When UMnC2 in P4/nmm, No. 129 is calculated with DFT (r2SCAN), the mass density is 11.08 g/cm3, the energy relative to competing phases is 16 meV per atom, the cohesive energy per atom is 6.18 eV per atom and the density of states at the Fermi energy is 0.32 per eV per atom.

When CaMgZn4Al4Ge4 in P3m1, No. 156 is calculated with DFT (r2SCAN), the mass density is 4.35 g/cm3, the energy relative to competing phases is 23 meV per atom, the cohesive energy per atom is 3.03 eV per atom and the density of states at the Fermi energy is 0.11 per eV per atom.

When Si3B4O12 in P1, No. 1 is calculated with r2SCAN+rVV10, the mass density is 2.40 g/cm3 and the cohesive energy per atom is 6.61 eV per atom.

We ran r2SCAN+U on GeWO4 in Cmmm, No. 65 and found that its mass density is 8.51 g/cm3 and its energy relative to competing phases is 15 meV per atom.

When CsAg4InSnAs4Se12 in I-4, No. 82 is calculated with r2SCAN+rVV10, the mass density is 5.26 g/cm3 and the cohesive energy per atom is 3.13 eV per atom.

When fluorite-type CoSi2 is calculated with DFT (r2SCAN), the mass density is 5.09 g/cm3, the energy relative to competing phases is -82 meV per atom, the cohesive energy per atom is 5.09 eV per atom and the density of states at the Fermi energy is 0.32 per eV per atom. When it is measured, the density is 4.94 g/cm³ (fluorite, pycnometry) and the cohesive energy is 341.1 kcal/mol (latent heat of sublimation).

When Na3BeF5 in I4/mcm, No. 140 is calculated with DFT (r2SCAN), the mass density is 2.91 g/cm3, the energy relative to competing phases is 26 meV per atom and the cohesive energy per atom is 4.43 eV per atom.

When MgAg2SiPo4 in I-4, No. 82 is calculated with DFT (r2SCAN), the mass density is 6.63 g/cm3, the energy relative to competing phases is 90 meV per atom and the cohesive energy per atom is 2.72 eV per atom.

We ran DFT (r2SCAN) on MnOs in Pm-3m, No. 221 and found that its mass density is 15.12 g/cm3, its energy relative to competing phases is 55 meV per atom, its cohesive energy per atom is 5.69 eV per atom and its density of states at the Fermi energy is 0.43 per eV per atom.

We ran r2SCAN+U on Mg8Ni3Mn2O13 in P-1, No. 2 and found that its mass density is 4.62 g/cm3 and its energy relative to competing phases is 20 meV per atom.

When Y4Si3H4Br4F10 in C2/m is calculated with DFT (r2SCAN), the mass density is 3.59 g/cm3 and the cohesive energy per atom is 4.81 eV per atom.

We ran r2SCAN+rVV10 on KInTe2 in I4/mcm, No. 140 and found that its mass density is 4.99 g/cm3, its energy relative to competing phases is -91 meV per atom and its cohesive energy per atom is 3.01 eV per atom.

We ran DFT (r2SCAN) on A15 V3Si in Pm-3n, No. 223 and found that its mass density is 5.87 g/cm3, its energy relative to competing phases is -38 meV per atom, its cohesive energy per atom is 5.18 eV per atom and its density of states at the Fermi energy is 1.21 per eV per atom. Experiment gives it a density of 5.67 g/cm³ (X-ray).

When LiBi3 in Pmmm, No. 47 is calculated with DFT (r2SCAN), the mass density is 8.95 g/cm3, the energy relative to competing phases is 81 meV per atom, the cohesive energy per atom is 2.23 eV per atom and the density of states at the Fermi energy is 0.41 per eV per atom.

We ran r2SCAN+U on Cu2MgPtO4 in P2/m, No. 10 and found that its mass density is 7.27 g/cm3 and its energy relative to competing phases is 36 meV per atom.

When WOF2 in I4/mcm, No. 140 is calculated with r2SCAN+U, the mass density is 6.64 g/cm3, the energy relative to competing phases is 44 meV per atom and the density of states at the Fermi energy is 0.06 per eV per atom.